Calculated properties

DFT (PBEsol) gives ZrTi2VSi2Ge2 (Pmmm) (2 + 2 superlattice) a mean distance from Ge to its 12 nearest neighbours of 2.823 Å.